Calculated properties

Formula & Space group & Method & Formation energy [eV per atom] \\
\hline
Pb8S3Se3Te2 & #10 & LAK & -0.6 \\
Au2BaO8Sr4 & #139 & SevenNet-l3i5+D3(BJ) (machine-learned potential) & -2.1 \\